Simulation summary

With r2SCAN meta-GGA, we obtain for WC-type MoP (+1.6% uniaxial strain along [1-100]) a mean density of states in a window of roughly ±0.2 eV centred on E_F of 0.393 states/eV per atom, a mean carrier speed at the Fermi energy of 6.145 10⁵ m/s, a ΔE vs. the undeformed cell of 3.338 meV per atom and a uniaxial stress (tension positive) of 4.631 GPa. Calculations on MnPd5 (space group P-62m, no. 189) (+2.25% shear strain between [1-100] and [11-20]) with vdW-DF2 (remark: not the ground state) yield a mean density of states in a window of roughly ±0.2 eV centred on E_F of 1.129 states/eV per atom, a degree of spin polarisation around E_F of 10.18 % and a maximum atom-resolved spin moment of 4.068 μ_B. Calculations on Ti2WAl3 (space group Cmmm, no. 65) with HSE06 hybrid DFT yield a mean density of states in a window of roughly ±0.2 eV centred on E_F of 0.556 states/eV per atom, a VRH shear modulus G of 67.40 GPa, an isotropic Young's modulus in the Voigt–Reuss–Hill (VRH) scheme of 175.0 GPa, a polycrystalline Poisson's ratio ν (Hill average) of 0.298, a longitudinal sound velocity v_l (polycrystalline) of 6.053 km s⁻¹ and a transverse wave speed c_T in a polycrystalline solid of 3.244 km s⁻¹. With DFT-LDA, we obtain for Mn2Fe7 (space group P-31m, no. 162) (remark: not the ground state; doubtful) a mean density of states in a window of roughly ±0.2 eV centred on E_F of 1.659 states/eV per atom.